Computed values

## Cu on the Ni site at the (111) twin boundary in MnP-type NiSi, solute coverage 0.88 atoms/nm²
GGA-PBEsol results
remark: not checked against measurements
segregation energy from the same sort of site in bulk NiSi (negative if bound) (most stable site): -0.52 eV